Computed values

crystal & case & method & shortest bond from adsorbate Ga to surface O [Å] & shortest hydrogen bond (O-H···F, from the surface's H to the acceptor) [Å] & largest change in Ga-F bond length on adsorption [Å] \\
\hline
GaF$_3$-adsorbed α-cristobalite SiO$_2$ (101) surface, 4.9 single silanol groups/nm² & not dissociated, surface concentration 0.61E14 cm-2 & r2SCAN+rVV10 & 1.97 & 1.73 & 0.048 \\